DFT results

When trichloro(cyclopentadienyl)hafnium adsorbed on a full inhibitor layer of acetic acid (bound by AcOH + OH* → C2H3O2* + H2O; 6.7 per nm²) on amorphous HfO₂ with 6.7 OH/nm² (slab cell with a surface area of 1.19 nm²) is calculated with rev-vdW-DF2//r²SCAN+rVV10 (remark: not checked against measurements; one patch of a glass that a learned potential made), the adsorption energy for molecular (undissociated) adsorption, negative if favourable is -0.96 eV.